DFT results

Crystal & Space group & System & Theory & Result \\
\hline
Ga3InP3Sb & P3m1 & (11-20) in-plane biaxial strain of -1.6% & r²SCAN+D3(BJ)-ATM+SOC & volume 22.9 Å³/atom \\
ZnCuYLa & F-43m & - & SOGGA & formation energy -0.17 eV/atom \\